First-principles data

At the WC level, Zn4CoIr7 (C2) shows a N(E) within ~0.4 eV of EF of 0.955 states/eV per atom, a spin polarisation in the vicinity of the Fermi level of 0.07 % and a largest single-site spin moment (m_max) of 1.446 Bohr magnetons. At the DFT-r2SCAN level, Fe2Pt5Zn (I4/mmm) (spins alternating (110) planes) shows a N(E) within ~0.4 eV of EF of 0.694 states/eV per atom, a largest single-site spin moment (m_max) of 3.369 Bohr magnetons and a relative energy vs. the run started from ferromagnetic order of 115.5 meV per Fe atom.